intermetallic FeGaAl (space group Pmmm), (011) surface plane, top layer GaAl, then Fe and, on the other side, top layer Fe, then GaAl by r²SCAN -> mean surface energy 1.87 J/m², mean tensile surface stress averaged over directions -0.4 N/m
ZnInGaSe4 (space group I-4), (001) surface, ending in half a plane of In over 2 Se by r2SCAN+rVV10 -> mean surface energy 0.89 J/m², filled surface states above valence top 0.54 eV, empty surface states below conduction bottom 0.10 eV, mean tensile surface stress averaged over directions 0.4 N/m
UFe4P12 (uranium iron phosphide) (space group Im-3), (100) surface plane, top layer UP4, then 4 P and, on the other side, top layer 4 P, then 4 Fe by r²SCAN -> mean surface energy 1.54 J/m², mean tensile surface stress averaged over directions 0.5 N/m
MgZnSi2P4 (space group I-4), (101) surface, ending in half a plane of Zn over P by r²SCAN -> mean surface energy 1.20 J/m², mean tensile surface stress averaged over directions 0.3 N/m
orthorhombic CaMoO3, (010) surface plane, top layer O, then Mo and, on the other side, top layer CaO, then O by r²SCAN -> mean surface energy 1.34 J/m², mean tensile surface stress averaged over directions 0.8 N/m
SmRh3B (samarium rhodium boride) (space group Pm-3m), (100) surface plane, top layer SmRh, then Rh2B and, on the other side, top layer Rh2B, then SmRh by r²SCAN -> mean surface energy 2.13 J/m², mean tensile surface stress averaged over directions 1.8 N/m
K2NiF4-type Sr2CoO4, (101) surface plane, top layer half a layer of Sr, then O by r²SCAN -> mean surface energy 1.18 J/m², mean tensile surface stress averaged over directions 1.0 N/m
TiCo2B4 (titanium cobalt boride) (space group Immm), (011) surface plane, top layer Co, then B and, on the other side, top layer Ti, then Co by r²SCAN -> mean surface energy 3.73 J/m², mean tensile surface stress averaged over directions 1.3 N/m